According to transition-state theory on optB88-vdW//r2SCAN+rVV10, the reaction Mo(CO)6 → MoC6O6(NH2)* (in which the surface's Si-N bond parts, with what it took from the surface in brackets) at a full inhibitor layer of butyltrihydroxysilane (bound by Si(nBu)(OH)3 + NH2* → SiC4H11O3* + NH3; 3.4 per nm²) on amorphous Si3N4 with 4.3 NH2 and 4.3 NH per 100 Å² of surface (10 Pa gas pressure, 1.16 nm² cell) (remark: not checked against measurements; from a constrained structure, not a true saddle; its edge-sharing tetrahedra may be unusually reactive; one patch of a glass that a learned potential made; the final products' energy is unknown; the slab has a lower form; with estimated vibrations) has a log10 of the net turnover frequency in s⁻¹ at 150 °C, neglecting competing reactions of -45.7, a log10 of the net turnover frequency in s⁻¹ at 250 °C, neglecting competing reactions of -37.1 and a log10 of the net turnover frequency in s⁻¹ at 350 °C, neglecting competing reactions of -31.1.

According to transition-state theory on r2SCAN+rVV10, the reaction RuO4 → RuO4* (between the inhibitors) at a full inhibitor layer of butanethiol (bound by BuSH → C4H9S* + ½ H2; 5.7 per nm²) on bare Ru(0001) (1.57 nm² cell, gas at 10 Pa) (remark: not checked against measurements; each molecule is taken to wait as the bound ion; from a constrained structure, not a true saddle; the adsorbed precursor is ionized, so this holds only at about one per cell; the inhibitors move aside, over an unknown barrier; the top may be a constrained point on the way into the layer; with estimated vibrations) has a log10 of the net turnover frequency in s⁻¹ at 150 °C, neglecting competing reactions of -5.0, a log10 of the net turnover frequency in s⁻¹ at 250 °C, neglecting competing reactions of -2.3 and a log10 of the net turnover frequency in s⁻¹ at 350 °C, neglecting competing reactions of -1.7.

According to transition-state theory on r2SCAN+rVV10, the reaction O-[C3H9Si]* + HfCl4 → O-HfCl3* + [C3H9Si]Cl at a full inhibitor layer of (dimethylamino)trimethylsilane (bound by SiMe3(NMe2) + H* → SiC3H9* + C2H7N; 2.8 per nm²) on a-SiO2 with an OH site density of 4.1 sites/nm² (10 Pa gas pressure, 1.45 nm² cell) (remark: not checked against measurements; one patch of a glass that a learned potential made; the slab has a lower form; with estimated vibrations) has a log10 of the net turnover frequency in s⁻¹ at 150 °C, neglecting competing reactions of -11.9, a log10 of the net turnover frequency in s⁻¹ at 250 °C, neglecting competing reactions of -9.9 and a log10 of the net turnover frequency in s⁻¹ at 350 °C, neglecting competing reactions of -8.4.

At the transition-state theory on optB88-vdW//r2SCAN+rVV10 level, the reaction MoO2Cl2 → MoO2Cl* + Cl* at a full inhibitor layer of hexanethiol (bound by HexSH → C6H13* + S* + ½ H2; 2.6 per nm²) on bare Mo(110) surface (10 Pa gas pressure, 1.54 nm² cell) (remark: not checked against measurements; a higher saddle may lie on the way; from a constrained structure, not a true saddle; the inhibitors move aside, over an unknown barrier; the product can fall back, so it assumes a further step that takes 1 s; with estimated vibrations) shows a log10 of the net turnover frequency in s⁻¹ at 250 °C, neglecting competing reactions of 0.8, a log10 of the net turnover frequency in s⁻¹ at 400 °C, neglecting competing reactions of 0.6 and a log10 of the net turnover frequency in s⁻¹ at 550 °C, neglecting competing reactions of -0.4.

At the transition-state theory on rev-vdW-DF2//r2SCAN+rVV10 level, the reaction O-H* + Mo(NtBu)2(NMe2)2 → O-Mo(NtBu)2(NMe2)* + HNMe2 (Mo(NtBu)2(NMe2)2 = bis(tert-butylimido)bis(dimethylamido)molybdenum) at a full inhibitor layer of bis(dimethylamino)dimethylsilane (bound by SiMe2(NMe2)2 + H* → SiC4H12N* + C2H7N; 1.8 per nm²), less one molecule per cell, on a-Al2O3 with an OH site density of 7.2 sites/nm² (10 Pa gas pressure, 1.11 nm² cell) (remark: not checked against measurements; crowded by its periodic images; from a constrained structure, not a true saddle; one patch of a glass that a learned potential made; the slab has a lower form; the top may be a constrained point on the way into the layer; with estimated vibrations) shows a log10 of the net turnover frequency in s⁻¹ at 150 °C, neglecting competing reactions of -1.6, a log10 of the net turnover frequency in s⁻¹ at 250 °C, neglecting competing reactions of -2.0 and a log10 of the net turnover frequency in s⁻¹ at 350 °C, neglecting competing reactions of -2.3.

At the transition-state theory on optB88-vdW//r2SCAN+rVV10 level, the reaction Hf(NMe2)4 → C8H23HfN4* + H* (by C-H scission; Hf(NMe2)4 = tetrakis(dimethylamido)hafnium) at a full inhibitor layer of 1,3-dimethylimidazol-2-ylidene (bound by IMe → C5H7N2* + ½ H2; 3.4 per nm²) on bare W(110) surface (10 Pa gas pressure, 1.48 nm² cell) (remark: not checked against measurements; assumes that the H is carried off; with estimated vibrations) shows a log10 of the net turnover frequency in s⁻¹ at 150 °C, neglecting competing reactions of -14.7, a log10 of the net turnover frequency in s⁻¹ at 250 °C, neglecting competing reactions of -13.2 and a log10 of the net turnover frequency in s⁻¹ at 350 °C, neglecting competing reactions of -12.1.

According to transition-state theory on optB88-vdW//r2SCAN+rVV10, the reaction Hf(NEtMe)4 → C12H31HfN4* + H* (by C-H scission; Hf(NEtMe)4 = tetrakis(ethylmethylamido)hafnium) at a full inhibitor layer of ethanol (bound by EtOH → C2H5O* + ½ H2; 4.7 per nm²) on bare Cu(111) surface (10 Pa gas pressure, 1.48 nm² cell) (remark: not checked against measurements; an unconfirmed saddle; assumes that the H is carried off; the inhibitors move aside, over an unknown barrier; with estimated vibrations) has a log10 of the net turnover frequency in s⁻¹ at 150 °C, neglecting competing reactions of -13.3, a log10 of the net turnover frequency in s⁻¹ at 250 °C, neglecting competing reactions of -11.6 and a log10 of the net turnover frequency in s⁻¹ at 350 °C, neglecting competing reactions of -10.4.

According to transition-state theory on HSE06-D3(BJ)//r2SCAN+rVV10, the reaction HfCl4 → HfCl3* + Cl* at a full inhibitor layer of aniline (bound by aniline + OH* → C6H6N* + H2O; 3.6 per nm²), less one molecule per cell, on native oxide of Co metal (wurtzite CoO(0001) model, 5.7 bridging OH groups per nm²) (10 Pa gas pressure, 1.40 nm² cell) (remark: not checked against measurements; the product can fall back, so it assumes a further step that takes 1 s; with estimated vibrations) has a log10 of the net turnover frequency in s⁻¹ at 150 °C, neglecting competing reactions of -0.3, a log10 of the net turnover frequency in s⁻¹ at 250 °C, neglecting competing reactions of 0.0 and a log10 of the net turnover frequency in s⁻¹ at 350 °C, neglecting competing reactions of 0.2.